When rhombohedral CdZn<sub>6</sub>Te<sub>7</sub> (R3m) is calculated with r2SCAN meta-GGA, the volume is 29.5 Å³/atom.
We ran DFT-LDA on orthorhombic TaW<sub>3</sub>CN<sub>3</sub> (Pmm2) and found that its energy of formation is -0.76 eV/atom.